{"formula": "gas-phase dissociative electron attachment e⁻ + GaMe2(NC4H8) → GaMe(NC4H8) + CH3⁻", "case": "ligand: pyrrolidino", "xc": "ωB97M-V//ωB97X-D3(BJ)", "remark": "not checked against measurements", "thermochemical threshold at 0 K [eV]": 3.25}